Within PBE0-D3(BJ)//ωB97X-D3(BJ), dissociative electron ionisation of an isolated SiCl(NCO) molecule into Si(NCO)⁺, atomic chlorine and 2 outgoing electrons (remark: not checked against measurements) is found to have a thermodynamic energy threshold E_thr at 0 K of 11.44 eV.
Within CCSD(T)//ωB97X-D3(BJ), the gas-phase dissociative electron attachment e⁻ + AlCl(SH) → Al(SH) + Cl⁻ (remark: not checked against measurements) is found to have a thermodynamic energy threshold E_thr at 0 K of -0.27 eV.
the gas-phase dissociative electron attachment e⁻ + [AlBr3]2 → AlBr3⁻ + AlBr3 was studied in CCSD(T)//ωB97X-D3(BJ) (remark: not checked against measurements), where its thermodynamic energy threshold E_thr at 0 K equals -0.35 eV.
Within r2SCAN-D4//ωB97X-D3(BJ), the gas-phase dissociative electron attachment e⁻ + SnCl3(dmae) → SnCl3 + dmae⁻ (dmae: 2-dimethylaminoethoxo) (remark: not checked against measurements) is found to have a thermodynamic energy threshold E_thr at 0 K of 1.79 eV.
dissociative electron ionisation of an isolated CF₃OCH₃ molecule into CF₃OCH₂⁺, atomic hydrogen and 2 outgoing electrons (parent molecule: methyl trifluoromethyl ether) was studied in PBE0-D3(BJ)//ωB97X-D3(BJ), where its thermodynamic energy threshold E_thr at 0 K equals 12.30 eV.
Within ωB97M-V//ωB97X-D3(BJ), the gas-phase dissociative electron attachment e⁻ + AlH2Me → AlH2⁻ + CH3 (remark: not checked against measurements) is found to have a thermodynamic energy threshold E_thr at 0 K of 2.48 eV.
Within ωB97M-V//ωB97X-D3(BJ), dissociative electron ionisation of an isolated WH₂F₂ molecule into WHF₂⁺, atomic hydrogen and 2 outgoing electrons (remark: not checked against measurements; a ground state's spin is unsure) is found to have a thermodynamic energy threshold E_thr at 0 K of 11.22 eV.
Within CCSD(T)//ωB97X-D3(BJ), the gas-phase ion-pair formation e⁻ + GaCl2(OH) → GaCl2⁺ + OH⁻ + e⁻ (remark: not checked against measurements) is found to have a thermodynamic energy threshold E_thr at 0 K of 10.69 eV.
the gas-phase dissociative ionization e⁻ + SiF(OMe)3 → SiF(OMe)2 + OCH3⁺ (rearranged) + 2 e⁻ was studied in r2SCAN-D4//ωB97X-D3(BJ) (remark: not checked against measurements), where its thermodynamic energy threshold E_thr at 0 K equals 12.42 eV.
the gas-phase dissociative electron attachment e⁻ + SiMe2(OMe)2 → SiMe(OMe)2 + CH3⁻ was studied in B2GP-PLYP-D3(BJ)//ωB97X-D3(BJ) (remark: not checked against measurements), where its thermodynamic energy threshold E_thr at 0 K equals 4.03 eV.
the gas-phase dissociative ionization e⁻ + c-C4H6F2 → C4H6F (SMILES F[C]1CCC1) + F⁺ + 2 e⁻ (parent molecule: 1,1-difluorocyclobutane) was studied in B2GP-PLYP-D3(BJ)//ωB97X-D3(BJ) (remark: this method's mean absolute error is over its lab check's limit), where its thermodynamic energy threshold E_thr at 0 K equals 22.51 eV.
the gas-phase dissociative ionization e⁻ + InMe3(OH2) → InMe2(OH2)⁺ + CH3 + 2 e⁻ was studied in B2GP-PLYP-D3(BJ)//ωB97X-D3(BJ) (remark: not checked against measurements), where its thermodynamic energy threshold E_thr at 0 K equals 7.84 eV.
Within B2GP-PLYP-D3(BJ)//ωB97X-D3(BJ), the gas-phase dissociative ionization e⁻ + AuMe(NH3) → AuMe + NH3⁺ + 2 e⁻ (remark: not checked against measurements) is found to have a thermodynamic energy threshold E_thr at 0 K of 11.30 eV.
the gas-phase EI fragmentation pathway GaH₂(OH) + e⁻ → [GaH₂]⁺ + OH + 2e⁻ was studied in r2SCAN-D4//ωB97X-D3(BJ) (remark: not checked against measurements), where its thermodynamic energy threshold E_thr at 0 K equals 11.63 eV.
Within CCSD(T)//ωB97X-D3(BJ), the electron-impact fragmentation of AsBr₃ gas into the cation AsBr₂⁺ and the atomic anion Br⁻ (remark: not checked against measurements) is found to have a thermodynamic energy threshold E_thr at 0 K of 7.60 eV.
Within B2GP-PLYP-D3(BJ)//ωB97X-D3(BJ), the dissociative attachment process e + WOCl₃ → Cl + WOCl₂⁻ in the gas phase (remark: not checked against measurements) is found to have a thermodynamic energy threshold E_thr at 0 K of 1.89 eV.